Computed values

Crystal  System  Functional  Remark  Isotropic ⁶⁹Ga hyperfine coupling a [MHz]  Axial ⁶⁹Ga hyperfine coupling b (A∥ = a + 2b) [MHz]
wurtzite gallium nitride  F_N-Mn_Ga, charge +2, spin 2, about Cs symmetry, nucleus: Ga with 4 N at 1.94 to 1.97 Å, 3.3 Å from the atom with the most spin  r2SCAN on HSE06 geometries  the isotropic part lacks core polarization; in a test radical the isotropic part was over 25% off the all-electron value  20.3  1.15